DFT results

According to B3LYP-D4/C-PCM with 12 explicit outer waters, [Fe(C2H5N4)(OH)(H2O)4]3+ (solvent: water) (octahedral, sextet, ligand bound by 1 ring N, protonated at ring N ×2; ligand, in any protonation state: 3-amino-1,2,4-triazole) has a d_av(Fe–N_ring) of 2.164 Å, a mean Fe–O(hydroxo) distance of 1.900 Å, a mean Fe–O(water) bond distance of 2.070 Å, a number of hydrogen bonds accepted from the solute by outer-shell water molecules of 10 and a number of solute–outer water hydrogen bonds with the solute as acceptor of 2. According to harmonic transition-state theory on rev-vdW-DF2, decomposition of adsorbed Al(CH3)I to adsorbed AlI and adsorbed CH3 on the Mo(111) surface (remark: this method missed its lab check on barriers) has a 200 °C forward rate constant, log10(k/s⁻¹) of 9.6, a 300 °C forward rate constant, log10(k/s⁻¹) of 10.3, a 400 °C forward rate constant, log10(k/s⁻¹) of 10.7 and a log10(k_rev/s⁻¹) at 300 °C, per site at unit coverages of 9.4.